Calculated properties

Ca2Ag2In3 in C2/m by DFT (r2SCAN) => absorption of a small sphere in water (400 to 700 nm) 19 μm²/μm³, absorption of a small sphere in water (700 to 1350 nm) 4.8 μm²/μm³
CrMnRuSn in F-43m by DFT (r2SCAN) => absorption of a small sphere in water (400 to 700 nm) 11 μm²/μm³, absorption of a small sphere in water (700 to 1350 nm) 5.4 μm²/μm³